Simulation summary

DFT-HSE06 predicts that BaRu2SiP (space group I4mm) has a bulk modulus B of 81 GPa.
MACE-MPA-0 (machine-learned potential) predicts that Mo₂RuNiSi₂ (space group F-43m) has a bulk modulus B of 202 GPa.